Relaxed structures from a DFT study of Rh(C2H4)2(acac) adsorbed on Rh(211) precovered with 5.6 CH3 per nm²

They can include metastable forms and reference structures, such as a clean host or a free molecule. Learned potentials proposed many of the starting structures, and made any amorphous part.

A slab (C19H45O2Rh121), relaxed in rev-vdW-DF2 with the first 60 atoms held:
187
Lattice="13.4753 0 0 -2.6951 13.2031 0 0 0 27.5" pbc="T T F"
Rh 6.738 0 6
Rh -0.27 1.32 6
Rh 6.199 2.641 6
Rh -0.808 3.961 6
Rh 5.66 5.281 6
Rh -1.347 6.601 6
Rh 5.121 7.922 6
Rh -1.887 9.242 6
Rh 4.582 10.562 6
Rh -2.426 11.883 6
Rh 2.156 0.44 6.778
Rh 8.624 1.76 6.778
Rh 1.617 3.081 6.778
Rh 8.085 4.401 6.778
Rh 1.078 5.721 6.778
Rh 7.546 7.042 6.778
Rh 0.539 8.362 6.778
Rh 7.007 9.682 6.778
Rh 0 11.002 6.778
Rh 6.468 12.323 6.778
Rh 11.05 0.88 7.556
Rh 4.043 2.2 7.556
Rh 10.511 3.521 7.556
Rh 3.504 4.841 7.556
Rh 9.972 6.161 7.556
Rh 2.965 7.482 7.556
Rh 9.433 8.802 7.556
Rh 2.426 10.122 7.556
Rh 8.894 11.443 7.556
Rh 1.887 12.763 7.556
Rh 0 0 8.334
Rh 6.468 1.32 8.334
Rh -0.539 2.641 8.334
Rh 5.929 3.961 8.334
Rh -1.078 5.281 8.334
Rh 5.39 6.601 8.334
Rh -1.617 7.922 8.334
Rh 4.851 9.242 8.334
Rh -2.156 10.562 8.334
Rh 4.312 11.883 8.334
Rh 8.894 0.44 9.112
Rh 1.887 1.76 9.112
Rh 8.355 3.081 9.112
Rh 1.347 4.401 9.112
Rh 7.816 5.721 9.112
Rh 0.808 7.042 9.112
Rh 7.277 8.362 9.112
Rh 0.27 9.682 9.112
Rh 6.738 11.002 9.112
Rh -0.269 12.323 9.112
Rh 4.312 0.88 9.89
Rh 10.78 2.2 9.89
Rh 3.773 3.521 9.89
Rh 10.241 4.841 9.89
Rh 3.234 6.161 9.89
Rh 9.702 7.482 9.89
Rh 2.695 8.802 9.89
Rh 9.163 10.122 9.89
Rh 2.156 11.443 9.89
Rh 8.624 12.763 9.89
Rh 13.189 1.312 10.647
Rh 6.188 2.638 10.64
Rh 5.644 5.28 10.644
Rh 5.109 7.922 10.646
Rh -1.887 9.243 10.649
Rh 4.033 13.2 10.644
Rh 12.647 3.964 10.65
Rh 12.113 6.606 10.661
Rh 4.568 10.558 10.655
Rh 11.04 11.878 10.658
Rh 2.13 0.43 11.444
Rh 8.599 1.749 11.404
Rh 1.589 3.072 11.415
Rh 8.067 4.401 11.399
Rh 1.061 5.727 11.409
Rh 7.517 7.036 11.418
Rh 0.516 8.372 11.446
Rh 6.986 9.67 11.412
Rh -0.029 11.002 11.45
Rh 6.438 12.31 11.411
Rh 11.035 0.868 12.217
Rh 4.031 2.183 12.189
Rh 10.505 3.534 12.194
Rh 3.51 4.824 12.19
Rh 9.973 6.156 12.246
Rh 2.975 7.491 12.188
Rh 9.42 8.797 12.192
Rh 2.424 10.129 12.194
Rh 8.897 11.457 12.2
Rh 1.882 12.757 12.189
Rh 13.46 0.021 12.992
Rh 6.461 1.311 13.019
Rh 12.929 2.656 12.981
Rh 5.947 3.964 13.001
Rh 12.38 5.279 13
Rh 5.37 6.596 13.015
Rh -1.611 7.924 12.999
Rh 4.834 9.243 13.033
Rh 11.307 10.553 13
Rh 4.289 11.885 13.031
Rh 8.86 0.439 13.719
Rh 8.322 3.069 13.678
Rh 1.334 4.406 13.67
Rh 7.796 5.718 13.681
Rh 6.724 10.977 13.68
Rh 1.811 1.809 13.811
Rh 0.814 7.013 13.771
Rh 7.212 8.328 13.806
Rh 0.257 9.676 13.832
Rh -0.339 12.35 13.809
Rh 4.254 0.917 14.448
Rh 10.779 2.201 14.403
Rh 3.817 3.525 14.413
Rh 9.114 10.068 14.443
Rh 3.214 6.117 14.467
Rh 9.701 7.488 14.452
Rh 2.685 8.815 14.461
Rh 2.072 11.487 14.488
Rh 8.555 12.746 14.47
Rh 10.171 4.796 14.597
C 0.218 6.302 15.632
C -1.395 12.328 15.63
H -0.862 6.493 15.691
H -1.912 11.366 15.711
H -2.135 13.132 15.687
H 0.106 2.055 15.846
C 1.179 2.284 15.762
H 0.391 5.221 15.764
H 5.842 7.365 15.843
C 6.701 8.044 15.801
H 7.164 0.079 15.914
H -1.045 8.649 15.886
C -0.189 9.33 15.852
H 1.347 3.337 16.044
H 6.331 4.574 15.958
C 4.569 2.128 16.135
H 6.44 9.026 16.224
C 9.717 9.107 16.195
H 5.594 11.847 16.151
H 4.361 3.24 16.268
H 7.549 7.61 16.348
H 9.92 7.98 16.32
C 3.605 9.147 16.275
H 4.199 10.068 16.261
H -0.428 10.29 16.311
H 9.203 12.555 16.317
H 1.769 1.646 16.433
H 5.632 2.008 16.391
O 10.962 2.567 16.436
H 0.767 6.844 16.411
H 0.663 8.875 16.371
H -0.64 12.446 16.421
C 3.355 5.809 16.518
H 4.24 8.291 16.512
C 1.996 11.864 16.528
C 5.266 12.827 16.511
C 10.742 3.897 16.617
C 9.434 4.49 16.628
H 10.637 9.59 16.553
Rh 9.541 1.044 16.677
O 8.055 2.516 16.65
C 8.183 3.783 16.681
H 2.866 4.878 16.843
H 4.408 5.813 16.834
H 1.458 12.776 16.813
H 3.904 1.649 16.871
C 6.925 4.574 16.892
H 8.869 9.295 16.874
H 1.462 10.992 16.93
H 3.02 11.902 16.919
C 8.235 12.626 16.9
H 9.388 5.501 17.045
H 2.83 6.663 16.968
H 2.778 9.232 16.996
H 7.726 11.664 17.013
H -0.664 4.199 17.148
H 7.136 5.614 17.164
C 11.814 4.509 17.476
H 11.755 5.604 17.499
H 6.315 4.094 17.672
C 5.445 13.191 17.861
C 10.985 0.306 18.015
H 11.788 1.047 18.066
H 7.484 0.728 18.326
H 11.666 4.129 18.503
H 5.912 12.486 18.554
H 10.57 0.006 18.98

A slab (C19H45O2Rh121), relaxed in rev-vdW-DF2 with the first 60 atoms held:
187
Lattice="13.4753 0 0 -2.6951 13.2031 0 0 0 27.5" pbc="T T F"
Rh 6.738 0 6
Rh -0.27 1.32 6
Rh 6.199 2.641 6
Rh -0.808 3.961 6
Rh 5.66 5.281 6
Rh -1.347 6.601 6
Rh 5.121 7.922 6
Rh -1.887 9.242 6
Rh 4.582 10.562 6
Rh -2.426 11.883 6
Rh 2.156 0.44 6.778
Rh 8.624 1.76 6.778
Rh 1.617 3.081 6.778
Rh 8.085 4.401 6.778
Rh 1.078 5.721 6.778
Rh 7.546 7.042 6.778
Rh 0.539 8.362 6.778
Rh 7.007 9.682 6.778
Rh 0 11.002 6.778
Rh 6.468 12.323 6.778
Rh 11.05 0.88 7.556
Rh 4.043 2.2 7.556
Rh 10.511 3.521 7.556
Rh 3.504 4.841 7.556
Rh 9.972 6.161 7.556
Rh 2.965 7.482 7.556
Rh 9.433 8.802 7.556
Rh 2.426 10.122 7.556
Rh 8.894 11.443 7.556
Rh 1.887 12.763 7.556
Rh 0 0 8.334
Rh 6.468 1.32 8.334
Rh -0.539 2.641 8.334
Rh 5.929 3.961 8.334
Rh -1.078 5.281 8.334
Rh 5.39 6.601 8.334
Rh -1.617 7.922 8.334
Rh 4.851 9.242 8.334
Rh -2.156 10.562 8.334
Rh 4.312 11.883 8.334
Rh 8.894 0.44 9.112
Rh 1.887 1.76 9.112
Rh 8.355 3.081 9.112
Rh 1.347 4.401 9.112
Rh 7.816 5.721 9.112
Rh 0.808 7.042 9.112
Rh 7.277 8.362 9.112
Rh 0.27 9.682 9.112
Rh 6.738 11.002 9.112
Rh -0.269 12.323 9.112
Rh 4.312 0.88 9.89
Rh 10.78 2.2 9.89
Rh 3.773 3.521 9.89
Rh 10.241 4.841 9.89
Rh 3.234 6.161 9.89
Rh 9.702 7.482 9.89
Rh 2.695 8.802 9.89
Rh 9.163 10.122 9.89
Rh 2.156 11.443 9.89
Rh 8.624 12.763 9.89
Rh 13.194 1.323 10.642
Rh 6.191 2.635 10.638
Rh 12.655 3.964 10.643
Rh 5.647 5.282 10.637
Rh 12.113 6.601 10.649
Rh 5.11 7.918 10.643
Rh 11.572 9.241 10.65
Rh 4.566 10.566 10.654
Rh 11.035 11.882 10.652
Rh 4.032 13.201 10.653
Rh 2.122 0.434 11.419
Rh 8.598 1.76 11.448
Rh 1.589 3.073 11.412
Rh 8.052 4.406 11.414
Rh 1.06 5.727 11.415
Rh 7.525 7.034 11.425
Rh 0.513 8.369 11.441
Rh 6.994 9.673 11.412
Rh -0.022 10.99 11.425
Rh 6.456 12.316 11.445
Rh 11.04 0.881 12.188
Rh 4.013 2.19 12.182
Rh 10.509 3.516 12.185
Rh 3.516 4.845 12.172
Rh 9.963 6.155 12.214
Rh 2.974 7.494 12.206
Rh 9.442 8.79 12.197
Rh 2.423 10.131 12.223
Rh 8.906 11.452 12.189
Rh 1.883 12.76 12.232
Rh 13.446 0.013 13.022
Rh 6.456 1.313 12.984
Rh 12.921 2.647 12.999
Rh 5.896 3.956 12.964
Rh -1.051 5.304 13.009
Rh 5.389 6.606 12.989
Rh 11.845 7.918 13.002
Rh 4.853 9.251 12.969
Rh 11.303 10.561 13.017
Rh 4.303 11.883 13.01
Rh 8.29 3.083 13.725
Rh 1.35 4.41 13.692
Rh 6.722 11.008 13.738
Rh -0.311 12.355 13.67
Rh 8.84 0.45 13.825
Rh 1.797 1.78 13.815
Rh 7.795 5.687 13.762
Rh 0.815 7.034 13.758
Rh 7.275 8.378 13.758
Rh 0.24 9.67 13.774
Rh 4.295 0.903 14.439
Rh 10.732 2.237 14.446
Rh 3.756 3.479 14.435
Rh 10.32 4.85 14.415
Rh 3.247 6.12 14.448
Rh 9.204 10.143 14.443
Rh 9.627 7.444 14.533
Rh 2.737 8.776 14.452
Rh 8.559 12.8 14.481
Rh 2.055 11.463 14.556
H 7.614 3.295 15.547
C 7.566 4.437 15.499
C 6.61 9.334 15.526
H -1.575 7.886 15.642
H 6.178 10.383 15.565
H 6.992 0.292 15.741
C 8.089 0.366 15.776
H 0.131 1.415 15.839
C 1.071 1.976 15.764
H 6.523 4.651 15.767
H 5.523 6.424 15.816
H 5.756 8.682 15.77
O 0.095 9.803 15.936
H -1.097 12.226 15.87
H 0.887 3.036 16.007
C 4.429 2.451 16.148
C 4.483 6.24 16.115
C 10.965 3.44 16.159
H -1.18 6.201 16.244
C 10.204 10.415 16.221
C 0.668 11 16.235
H 4.509 1.316 16.32
H 8.396 1.265 16.332
H 10.826 4.566 16.281
H 8.255 4.789 16.276
H 7.383 9.288 16.306
H 11.082 9.762 16.264
H 10.506 11.458 16.333
H 5.826 12.679 16.254
H 5.411 2.85 16.44
C -1.118 7.274 16.433
H 1.821 1.571 16.455
H 12.002 3.258 16.481
C 9.155 7.201 16.544
C 8.551 13.128 16.528
H 2.073 5.522 16.612
O 2.79 8.881 16.604
H 4.418 5.313 16.704
H 4.103 7.098 16.684
H 8.067 7.094 16.662
Rh 0.841 7.977 16.68
C 2.006 11.154 16.744
C -0.341 12.035 16.658
H 10.599 0.75 16.846
H 12.276 0.1 16.872
H 3.64 2.755 16.857
H 10.238 2.998 16.86
C 2.977 10.148 16.912
H 8.169 12.184 16.95
H 0.143 12.984 16.914
H 9.657 6.315 16.96
H 9.461 10.154 16.993
H 9.515 8.094 17.07
H 2.229 12.106 17.232
C 1.325 5.968 17.274
H 0.411 5.376 17.378
H 5.037 9.778 17.424
H -0.888 11.653 17.539
H 4.529 11.496 17.582
C -0.973 7.793 17.736
C 4.216 10.45 17.697
H -1.332 8.798 17.976
C 1.697 6.877 18.276
H 2.738 7.199 18.362
H -0.911 7.113 18.59
H 3.987 10.277 18.764
H 1.107 6.986 19.189

A slab (C19H45O2Rh121), relaxed in rev-vdW-DF2 with the first 60 atoms held:
187
Lattice="13.4753 0 0 -2.6951 13.2031 0 0 0 27.5" pbc="T T F"
Rh 6.738 0 6
Rh -0.27 1.32 6
Rh 6.199 2.641 6
Rh -0.808 3.961 6
Rh 5.66 5.281 6
Rh -1.347 6.601 6
Rh 5.121 7.922 6
Rh -1.887 9.242 6
Rh 4.582 10.562 6
Rh -2.426 11.883 6
Rh 2.156 0.44 6.778
Rh 8.624 1.76 6.778
Rh 1.617 3.081 6.778
Rh 8.085 4.401 6.778
Rh 1.078 5.721 6.778
Rh 7.546 7.042 6.778
Rh 0.539 8.362 6.778
Rh 7.007 9.682 6.778
Rh 0 11.002 6.778
Rh 6.468 12.323 6.778
Rh 11.05 0.88 7.556
Rh 4.043 2.2 7.556
Rh 10.511 3.521 7.556
Rh 3.504 4.841 7.556
Rh 9.972 6.161 7.556
Rh 2.965 7.482 7.556
Rh 9.433 8.802 7.556
Rh 2.426 10.122 7.556
Rh 8.894 11.443 7.556
Rh 1.887 12.763 7.556
Rh 0 0 8.334
Rh 6.468 1.32 8.334
Rh -0.539 2.641 8.334
Rh 5.929 3.961 8.334
Rh -1.078 5.281 8.334
Rh 5.39 6.601 8.334
Rh -1.617 7.922 8.334
Rh 4.851 9.242 8.334
Rh -2.156 10.562 8.334
Rh 4.312 11.883 8.334
Rh 8.894 0.44 9.112
Rh 1.887 1.76 9.112
Rh 8.355 3.081 9.112
Rh 1.347 4.401 9.112
Rh 7.816 5.721 9.112
Rh 0.808 7.042 9.112
Rh 7.277 8.362 9.112
Rh 0.27 9.682 9.112
Rh 6.738 11.002 9.112
Rh -0.269 12.323 9.112
Rh 4.312 0.88 9.89
Rh 10.78 2.2 9.89
Rh 3.773 3.521 9.89
Rh 10.241 4.841 9.89
Rh 3.234 6.161 9.89
Rh 9.702 7.482 9.89
Rh 2.695 8.802 9.89
Rh 9.163 10.122 9.89
Rh 2.156 11.443 9.89
Rh 8.624 12.763 9.89
Rh 13.192 1.32 10.641
Rh 6.184 2.632 10.638
Rh 12.66 3.966 10.641
Rh 5.648 5.279 10.634
Rh 5.107 7.918 10.649
Rh 12.117 6.597 10.657
Rh 11.572 9.233 10.657
Rh 4.567 10.564 10.659
Rh 11.035 11.875 10.652
Rh 4.032 13.197 10.651
Rh 2.125 0.427 11.397
Rh 8.598 1.763 11.439
Rh 1.584 3.087 11.408
Rh 8.054 4.401 11.409
Rh 1.062 5.725 11.433
Rh 7.53 7.039 11.407
Rh 6.993 9.683 11.411
Rh -0.003 10.979 11.409
Rh 6.453 12.317 11.445
Rh 0.513 8.36 11.455
Rh 11.043 0.882 12.184
Rh 4.031 2.191 12.172
Rh 10.511 3.521 12.182
Rh 3.503 4.845 12.177
Rh 9.961 6.157 12.216
Rh 2.973 7.493 12.213
Rh 9.448 8.804 12.213
Rh 2.43 10.121 12.228
Rh 8.914 11.449 12.206
Rh 1.888 12.753 12.225
Rh 13.459 0.005 13.028
Rh 6.466 1.308 12.987
Rh 12.927 2.633 12.993
Rh 5.89 3.956 12.96
Rh -1.058 5.289 13.008
Rh 5.375 6.595 13
Rh 11.843 7.913 13.02
Rh 4.876 9.248 13.006
Rh 11.317 10.553 13.007
Rh 4.31 11.884 13.012
Rh 1.846 1.74 13.673
Rh 8.291 3.079 13.716
Rh 7.27 8.301 13.663
Rh 6.723 11.043 13.735
Rh -0.305 12.335 13.661
Rh 8.845 0.466 13.83
Rh 1.327 4.358 13.814
Rh 7.775 5.672 13.764
Rh 0.812 7.018 13.757
Rh 0.244 9.663 13.79
Rh 4.3 0.889 14.428
Rh 10.733 2.258 14.448
Rh 3.746 3.459 14.436
Rh 10.299 4.858 14.413
Rh 3.231 6.104 14.452
Rh 9.591 7.445 14.532
Rh 2.757 8.769 14.46
Rh 9.072 10.125 14.487
Rh 2.068 11.464 14.539
Rh 8.605 12.859 14.464
H 7.556 3.333 15.532
C 7.484 4.469 15.498
H 6.41 10.645 15.588
H 6.433 4.667 15.743
H 11.854 7.732 15.734
H 7.172 0.09 15.838
C 8.224 0.413 15.826
H 0.479 2.766 15.815
C 0.814 3.815 15.765
H 5.437 6.584 15.856
O 0.041 9.908 15.938
C 7.469 10.314 15.869
H -0.014 4.483 16.034
H 11.184 9.678 16.011
H -1.034 12.411 15.993
C 4.423 6.265 16.139
C 10.333 10.353 16.122
H 10.686 11.386 16.098
C 4.344 2.397 16.162
C 10.739 3.463 16.186
H 4.573 1.276 16.292
H 8.312 1.407 16.288
H 10.642 4.599 16.298
H 8.153 4.837 16.285
H 7.323 9.303 16.28
C 0.659 11.068 16.278
C 11.805 0.281 16.384
H 12.784 0.784 16.398
H 1.666 3.965 16.44
H 6.167 12.909 16.376
H 5.264 2.887 16.515
C 9.034 7.249 16.529
H 11.719 3.246 16.633
H -1.148 6.176 16.586
H 7.941 7.151 16.614
C -1.194 7.266 16.635
O 2.627 8.806 16.564
H 4.461 5.299 16.666
C 2.977 10.088 16.654
H 7.764 11.013 16.664
C 2.034 11.151 16.683
H 3.5 2.576 16.85
H 9.916 3.053 16.794
H 3.951 7.037 16.758
H 5.035 9.53 16.771
C -0.287 12.141 16.761
H 11.045 0.914 16.86
Rh 0.7 8.141 16.912
H 4.746 11.298 16.938
H 9.175 12.532 16.932
H 9.514 6.366 16.976
H 9.381 8.149 17.05
H 9.78 10.16 17.054
H 0.248 13.052 17.055
C 4.364 10.298 17.172
H 2.359 12.073 17.174
H 2.165 5.908 17.309
H -0.842 11.745 17.63
C 1.328 6.342 17.854
C -1.176 7.945 17.862
H 0.489 5.661 18.02
H -1.611 8.943 17.955
H 4.342 10.182 18.272
C 1.526 7.434 18.719
H -1.121 7.377 18.795
H 2.521 7.878 18.814
H 0.862 7.613 19.567

A slab (C19H45O2Rh121), relaxed in rev-vdW-DF2 with the first 60 atoms held:
187
Lattice="13.4753 0 0 -2.6951 13.2031 0 0 0 27.5" pbc="T T F"
Rh 6.738 0 6
Rh -0.27 1.32 6
Rh 6.199 2.641 6
Rh -0.808 3.961 6
Rh 5.66 5.281 6
Rh -1.347 6.601 6
Rh 5.121 7.922 6
Rh -1.887 9.242 6
Rh 4.582 10.562 6
Rh -2.426 11.883 6
Rh 2.156 0.44 6.778
Rh 8.624 1.76 6.778
Rh 1.617 3.081 6.778
Rh 8.085 4.401 6.778
Rh 1.078 5.721 6.778
Rh 7.546 7.042 6.778
Rh 0.539 8.362 6.778
Rh 7.007 9.682 6.778
Rh 0 11.002 6.778
Rh 6.468 12.323 6.778
Rh 11.05 0.88 7.556
Rh 4.043 2.2 7.556
Rh 10.511 3.521 7.556
Rh 3.504 4.841 7.556
Rh 9.972 6.161 7.556
Rh 2.965 7.482 7.556
Rh 9.433 8.802 7.556
Rh 2.426 10.122 7.556
Rh 8.894 11.443 7.556
Rh 1.887 12.763 7.556
Rh 0 0 8.334
Rh 6.468 1.32 8.334
Rh -0.539 2.641 8.334
Rh 5.929 3.961 8.334
Rh -1.078 5.281 8.334
Rh 5.39 6.601 8.334
Rh -1.617 7.922 8.334
Rh 4.851 9.242 8.334
Rh -2.156 10.562 8.334
Rh 4.312 11.883 8.334
Rh 8.894 0.44 9.112
Rh 1.887 1.76 9.112
Rh 8.355 3.081 9.112
Rh 1.347 4.401 9.112
Rh 7.816 5.721 9.112
Rh 0.808 7.042 9.112
Rh 7.277 8.362 9.112
Rh 0.27 9.682 9.112
Rh 6.738 11.002 9.112
Rh -0.269 12.323 9.112
Rh 4.312 0.88 9.89
Rh 10.78 2.2 9.89
Rh 3.773 3.521 9.89
Rh 10.241 4.841 9.89
Rh 3.234 6.161 9.89
Rh 9.702 7.482 9.89
Rh 2.695 8.802 9.89
Rh 9.163 10.122 9.89
Rh 2.156 11.443 9.89
Rh 8.624 12.763 9.89
Rh 13.187 1.316 10.648
Rh 6.191 2.638 10.639
Rh 5.647 5.276 10.642
Rh 5.109 7.92 10.643
Rh 4.574 10.56 10.648
Rh 11.038 11.879 10.646
Rh 4.031 13.2 10.645
Rh 12.646 3.968 10.652
Rh 12.111 6.608 10.679
Rh 11.586 9.233 10.66
Rh 2.131 0.43 11.436
Rh 8.597 1.754 11.419
Rh 1.587 3.069 11.409
Rh 8.075 4.388 11.424
Rh 1.061 5.717 11.411
Rh 7.521 7.032 11.413
Rh 0.521 8.352 11.437
Rh 6.984 9.671 11.406
Rh -0.023 11.003 11.427
Rh 6.439 12.317 11.41
Rh 11.036 0.873 12.225
Rh 4.027 2.18 12.187
Rh 10.506 3.536 12.204
Rh 3.511 4.816 12.192
Rh 2.974 7.478 12.19
Rh 9.418 8.805 12.204
Rh 2.432 10.132 12.191
Rh 8.893 11.457 12.191
Rh 1.878 12.755 12.187
Rh 9.99 6.18 12.253
Rh 13.462 0.017 12.991
Rh 6.453 1.303 13.006
Rh 12.926 2.659 12.978
Rh 5.941 3.96 12.988
Rh 12.387 5.289 13.028
Rh 5.367 6.589 12.999
Rh 4.827 9.244 13.015
Rh 11.288 10.605 12.963
Rh 4.303 11.888 13.038
Rh -1.585 7.958 13.167
Rh 8.855 0.43 13.726
Rh 8.318 3.054 13.739
Rh 1.336 4.39 13.674
Rh 7.79 5.726 13.671
Rh 0.332 9.7 13.734
Rh 6.705 10.981 13.672
Rh 1.803 1.787 13.799
Rh 0.855 6.977 13.802
Rh 7.18 8.327 13.79
Rh -0.319 12.35 13.816
Rh 4.254 0.91 14.439
Rh 10.815 2.205 14.437
Rh 3.805 3.506 14.412
Rh 9.047 10.074 14.441
Rh 3.239 6.099 14.475
Rh 9.605 7.483 14.461
Rh 2.707 8.801 14.463
Rh 2.11 11.479 14.489
Rh 8.556 12.748 14.465
Rh 10.212 4.838 14.584
C -1.285 8.878 15.077
H -1.973 9.695 15.304
H -0.247 9.207 15.467
C 1.056 2.236 15.706
H 5.697 7.345 15.743
H -1.475 8.024 15.744
C 6.554 8.027 15.745
H -2.212 12.341 15.697
H 0.726 3.286 15.814
H -0.687 6.296 15.771
C 0.396 6.46 15.771
C -1.119 12.244 15.752
H 0.184 1.587 15.871
O 8.046 2.694 15.909
H 6.201 4.565 15.869
H 6.923 0.112 16.131
C 4.58 2.092 16.137
H 0.895 5.548 16.118
H 6.265 9.007 16.15
H -0.841 11.278 16.191
H 9.001 12.397 16.214
H 4.301 3.179 16.302
C 8.201 3.929 16.339
H 7.377 7.6 16.332
C 3.52 9.076 16.335
C 9.353 9.251 16.333
H 1.847 2.035 16.443
H 5.654 2.026 16.355
H 0.683 7.298 16.425
H 9.598 8.144 16.424
H 4.124 9.992 16.36
H -0.702 13.058 16.356
Rh 9.363 1.104 16.459
O 10.96 2.637 16.457
C 3.419 5.728 16.518
C 1.892 11.708 16.54
C 10.756 3.959 16.62
C 9.445 4.551 16.627
H 4.134 8.213 16.598
C 7.926 12.538 16.634
C 6.928 4.63 16.696
H 7.344 11.614 16.655
H 2.958 4.779 16.834
H 4.471 5.758 16.834
H 10.189 9.78 16.816
H 1.409 12.646 16.834
H 3.969 1.548 16.877
H 8.42 9.391 16.895
H 1.267 10.865 16.871
C 4.993 13.134 16.893
H 7.094 5.681 16.957
H 2.865 6.557 16.979
H 2.655 9.161 17.011
H 2.89 11.64 16.988
H 5.237 12.075 17.03
H -0.658 4.338 17.129
H 9.366 5.523 17.121
C 11.812 4.59 17.486
H 11.706 5.68 17.547
H 6.483 4.113 17.566
C 10.631 0.143 17.805
C 7.865 0.844 17.967
H 11.469 0.823 17.986
H 7.251 1.746 18.017
H 11.704 4.169 18.503
H 7.433 12.98 18.703
H 8.24 0.504 18.934

A slab (C19H45O2Rh121), relaxed in rev-vdW-DF2 with the first 60 atoms held:
187
Lattice="13.4753 0 0 -2.6951 13.2031 0 0 0 27.5" pbc="T T F"
Rh 6.738 0 6
Rh -0.27 1.32 6
Rh 6.199 2.641 6
Rh -0.808 3.961 6
Rh 5.66 5.281 6
Rh -1.347 6.601 6
Rh 5.121 7.922 6
Rh -1.887 9.242 6
Rh 4.582 10.562 6
Rh -2.426 11.883 6
Rh 2.156 0.44 6.778
Rh 8.624 1.76 6.778
Rh 1.617 3.081 6.778
Rh 8.085 4.401 6.778
Rh 1.078 5.721 6.778
Rh 7.546 7.042 6.778
Rh 0.539 8.362 6.778
Rh 7.007 9.682 6.778
Rh 0 11.002 6.778
Rh 6.468 12.323 6.778
Rh 11.05 0.88 7.556
Rh 4.043 2.2 7.556
Rh 10.511 3.521 7.556
Rh 3.504 4.841 7.556
Rh 9.972 6.161 7.556
Rh 2.965 7.482 7.556
Rh 9.433 8.802 7.556
Rh 2.426 10.122 7.556
Rh 8.894 11.443 7.556
Rh 1.887 12.763 7.556
Rh 0 0 8.334
Rh 6.468 1.32 8.334
Rh -0.539 2.641 8.334
Rh 5.929 3.961 8.334
Rh -1.078 5.281 8.334
Rh 5.39 6.601 8.334
Rh -1.617 7.922 8.334
Rh 4.851 9.242 8.334
Rh -2.156 10.562 8.334
Rh 4.312 11.883 8.334
Rh 8.894 0.44 9.112
Rh 1.887 1.76 9.112
Rh 8.355 3.081 9.112
Rh 1.347 4.401 9.112
Rh 7.816 5.721 9.112
Rh 0.808 7.042 9.112
Rh 7.277 8.362 9.112
Rh 0.27 9.682 9.112
Rh 6.738 11.002 9.112
Rh -0.269 12.323 9.112
Rh 4.312 0.88 9.89
Rh 10.78 2.2 9.89
Rh 3.773 3.521 9.89
Rh 10.241 4.841 9.89
Rh 3.234 6.161 9.89
Rh 9.702 7.482 9.89
Rh 2.695 8.802 9.89
Rh 9.163 10.122 9.89
Rh 2.156 11.443 9.89
Rh 8.624 12.763 9.89
Rh 6.186 2.642 10.648
Rh 5.649 5.279 10.65
Rh 11.576 9.244 10.649
Rh 13.193 1.316 10.651
Rh 12.651 3.959 10.652
Rh 12.119 6.599 10.653
Rh 5.108 7.917 10.652
Rh 4.566 10.56 10.653
Rh 11.038 11.881 10.65
Rh 4.034 13.2 10.653
Rh 2.133 0.434 11.419
Rh 8.596 1.754 11.408
Rh 1.587 3.079 11.417
Rh 8.063 4.406 11.42
Rh 1.051 5.703 11.418
Rh 7.523 7.035 11.419
Rh 0.511 8.357 11.407
Rh 6.977 9.68 11.418
Rh -0.023 11.008 11.422
Rh 6.442 12.304 11.419
Rh 11.047 0.876 12.185
Rh 4.045 2.202 12.181
Rh 10.522 3.527 12.175
Rh 3.484 4.837 12.226
Rh 9.979 6.16 12.187
Rh 2.961 7.477 12.186
Rh 9.434 8.802 12.182
Rh 2.437 10.128 12.178
Rh 8.874 11.438 12.229
Rh 1.893 12.763 12.188
Rh 0.004 -0.001 13.005
Rh 6.468 1.324 13.029
Rh 12.93 2.642 13.013
Rh 5.934 3.963 13
Rh 12.377 5.281 13.039
Rh 5.396 6.6 13.006
Rh -1.619 7.926 13.027
Rh 4.843 9.242 13.016
Rh -2.15 10.566 13.003
Rh 4.292 11.881 13.04
Rh 8.85 0.428 13.69
Rh 1.856 1.756 13.685
Rh 8.357 3.076 13.705
Rh 0.764 7.032 13.688
Rh 7.245 8.354 13.688
Rh 0.27 9.679 13.707
Rh 1.305 4.386 13.814
Rh 7.772 5.714 13.831
Rh 6.695 10.985 13.816
Rh -0.316 12.323 13.839
Rh 4.256 0.915 14.449
Rh 10.725 2.153 14.441
Rh 3.773 3.525 14.445
Rh 3.218 6.159 14.445
Rh 9.646 7.512 14.448
Rh 2.635 8.751 14.45
Rh 9.162 10.124 14.448
Rh 8.607 12.761 14.447
Rh 10.176 4.827 14.457
Rh 2.088 11.433 14.453
C 0.825 4.251 15.84
C 7.143 5.527 15.816
C 6.232 10.824 15.846
C -0.954 12.212 15.829
H -2.05 12.307 15.833
H -0.055 3.599 15.92
H 6.08 5.806 15.864
H 5.453 10.054 15.946
C 11.327 1.084 16.148
C 4.516 2.155 16.137
H 7.275 4.481 16.134
C 9.95 8.749 16.121
H 0.586 5.257 16.219
C 3.196 7.659 16.164
H -0.654 11.236 16.239
H 5.854 11.796 16.198
H 4.212 3.247 16.323
H 3.293 6.527 16.347
H 11.031 8.773 16.326
H 9.566 9.811 16.329
H 5.589 2.116 16.381
H 1.668 3.825 16.406
C 10.839 5.058 16.392
H 11.571 5.877 16.441
H 7.123 10.534 16.422
C 2.822 11.695 16.356
H 3.469 12.584 16.393
H -0.498 13.026 16.412
H 8.64 13.157 16.354
H 12.307 1.467 16.472
H 7.743 6.194 16.452
H 4.146 8.097 16.506
H 3.399 10.807 16.647
H 11.303 4.122 16.733
H 10.509 1.43 16.805
H 2.354 7.942 16.82
H 3.908 1.591 16.866
H 9.405 8.151 16.872
H 9.945 5.289 16.993
H 1.938 11.821 17.002
H 7.372 8.103 17.841
H 10.168 11.344 17.892
H 7.502 0.832 18.122
H 5.747 7.311 18.189
C 6.592 7.884 18.576
H 3.435 9.918 18.78
C 9.822 11.771 18.847
H 10.11 12.828 18.886
H 10.68 0.466 19.016
H 3.862 8.131 18.957
O 7.953 10.346 18.997
C 8.333 11.573 18.987
C 8.05 0.809 19.08
H 8.719 1.677 19.122
C 7.497 12.697 19.072
C 6.096 12.703 19.18
C 3.992 9.151 19.325
O 5.344 11.676 19.339
Rh 6.028 9.753 19.377
H 10.338 11.22 19.648
H 7.299 0.877 19.88
C 6.886 7.899 19.947
H 7.902 8.109 20.292
H 6.264 7.338 20.649
C 4.389 9.376 20.651
H 4.159 10.327 21.139
H 4.574 8.541 21.329
